{"formula": "Ru₃Ir₂Co₅", "sg": "P3m1, No. 156", "xc": "vdW-DF-cx", "density of states N(E) averaged over approximately EF ± 0.2 eV [states/eV per atom]": 1.091, "degree of spin polarisation around EF [%]": 2.15, "largest local spin magnetic moment μ_spin [μB]": 1.598}
{"formula": "W₂RuNi", "sg": "P4/mmm, No. 123", "xc": "HSE03", "density of states N(E) averaged over approximately EF ± 0.2 eV [states/eV per atom]": 0.403, "Fermi-surface average of vF [10⁵ m/s]": 6.817}
{"formula": "Ti₄NiRh", "sg": "P4/mmm, No. 123", "xc": "r2SCAN", "remark": "doubtful: the average over energy may be far from the value at the Fermi level itself, and can even change the other way", "density of states N(E) averaged over approximately EF ± 0.2 eV [states/eV per atom]": 0.647}
{"formula": "Pt2Ni3Pb4", "sg": "P3m1", "case": "at 6 GPa", "xc": "PBEsol", "density of states N(E) averaged over approximately EF ± 0.2 eV [states/eV per atom]": 0.492}
{"formula": "GaCoF₆", "sg": "R3̄, No. 148", "xc": "PBEsol", "density of states N(E) averaged over approximately EF ± 0.2 eV [states/eV per atom]": 0.750, "degree of spin polarisation around EF [%]": -100, "largest local spin magnetic moment μ_spin [μB]": 3.114}
{"formula": "Ag₇Ge", "sg": "Fm3̄m, No. 225", "case": "under biaxial strain of -0.5% in the (001) plane", "xc": "LDA", "density of states N(E) averaged over approximately EF ± 0.2 eV [states/eV per atom]": 0.284}
{"formula": "Ni", "case": "uniaxial [111] strain of +0.75%", "xc": "r2SCAN", "density of states N(E) averaged over approximately EF ± 0.2 eV [states/eV per atom]": 1.312, "Fermi-surface average of vF [10⁵ m/s]": 3.355, "degree of spin polarisation around EF [%]": -78.11, "largest local spin magnetic moment μ_spin [μB]": 0.739, "strain energy per atom [meV atom⁻¹]": 0.566, "uniaxial stress (tension positive) [GPa]": 2.595, "observed": "unstrained Ni (fcc, Fm-3m): ordered moment = 0.6 μB (for Ni, 0 K, neutron diffraction)"}
{"formula": "Cr2FeGaN", "sg": "P4/mmm", "xc": "LDA", "density of states N(E) averaged over approximately EF ± 0.2 eV [states/eV per atom]": 1.107, "degree of spin polarisation around EF [%]": 3.47, "largest local spin magnetic moment μ_spin [μB]": 1.080}